Calculated properties

hydroxylated monoclinic ZrO2(-111), with 4.5 bridging OH per nm², surface O atom (bonded to 3 Zr, and to Al of the adsorbate; 0.8 Å below the adsorbate-free surface's top heavy atom) beside intact adsorbed AlCl3, coverage 0.75 per nm² by r²SCAN+rVV10 (remark: a bond of the surface opens) -> minimum O–Zr bond length 2.24 Å, longest O-Zr bond distance 2.37 Å, O–Al bond length to the adsorbate 1.91 Å